Calculated properties

## Zr substituting for Ti at the C54-TiSi2(311)/Si(111) interface, incorporated dose: 0.43x10^14 at/cm2
DFT-r2SCAN results
remark: an idealized interface; this method failed its lab check
n-type SBH modulation by the interfacial dopant, relative to the undoped contact: 0.00 eV